First-principles data

* 4H-SiC (space group P6₃mc), Sc–Si defect pair (Sc_Si–Si_C), 4H polytype, charge 0, spin 1/2, on the quasi-cubic site of C and the quasi-cubic site of Si, about C3v symmetry, nucleus: Si with 4 C at 1.90 Å, 3.22 Å from the atom with the most spin: DD-PBE0 on HSE06 geometries net spin within the atom's Voronoi cell 0.004 electrons
* monoclinic HfO2 (space group P21/c), Lu on Hf's site next to Ti on Hf's site, charge 0, spin 1/2, about C1 symmetry, nucleus: Hf with 7 O at 2.04 to 2.23 Å, 2.23 Å from the atom with the most spin: PBEsol on HSE06 geometries net spin within the atom's Voronoi cell -0.009 electrons
* diamond cubic Si, S–S defect pair (S_Si–S_Si), charge +1, spin 1/2, about D3d symmetry, nucleus: Si with 4 Si at 2.35 to 2.36 Å, 4.51 Å from the atom with the most spin, mean of 6 alike: PBEsol on HSE06 geometries (remark: probably depends on the cell's size; sensitive to the k-mesh) net spin within the atom's Voronoi cell 0.002 electrons